{"compound": "KInNbCl6", "space_group": "P-31c", "method": "HSE06", "magnitude of the largest Nb magnetic moment within atomic spheres [μB]": 0.65}